DFT results

MnF2 (P42/nmc) by r²SCAN+U (remark: has imaginary modes) => most negative phonon frequency -59 cm-1, phonon cutoff frequency 455 cm-1, highest zone-centre LO frequency 455 cm-1
triclinic GaSe2 (P1, No. 1), electron transport by HSE06 + SOC => maximum PF/τ at 300 K 14 ×10¹⁰ W/(m K² s), maximum PF/τ at 600 K 46 ×10¹⁰ W/(m K² s), maximum PF/τ at 900 K 84 ×10¹⁰ W/(m K² s)
Mg2HgZn2Se5 (I-4m2) by r²SCAN and r²SCAN+rVV10 (remark: signs depend on the cell's orientation) => ionic contribution to the electro-optic coefficient r51 3.33 pm/V, ionic contribution to the electro-optic coefficient r13 0.57 pm/V
Na3BeAlSi2O8 (P21212), at 300 K by r2SCAN meta-GGA => cubic anharmonic force as a percentage of the harmonic force at classical thermal displacements 15, four-phonon scattering as a percentage of all scattering of heat-carrying phonons 12, percentage of κ_lat carried by phonon coherences 19
orthorhombic AgSSb (Pnma, No. 62), T = 300 K by r²SCAN+rVV10 => frequency at 50% cumulative lattice thermal conductivity for 100 nm grains 34 cm-1, frequency at 90% cumulative lattice thermal conductivity for 100 nm grains 110 cm-1
tetragonal F4Mn3O2 (P4_2/mnm, No. 136) by r²SCAN+U => constant-volume specific heat capacity at 298 K 0.670 J g⁻¹ K⁻¹
Heusler PbPd2Y by r2SCAN meta-GGA => dω_max/dP 3.1 cm-1/GPa, −d ln ω_max/d ln V 2.20, γ_min for phonon modes with ω ≥ 50 cm-1 2.2, bulk modulus (K) 106 GPa
cubic CsF3Mn by HSE06 hybrid DFT => high-frequency relative permittivity 2.47, refractive index n 1.57, optical birefringence 0.000, below-gap reflectance 0.049, αel 6.38 Å³ per formula unit; vs expt.: CsF3Mn (phase not stated): refractive index = 1.527 (298 K, mean index)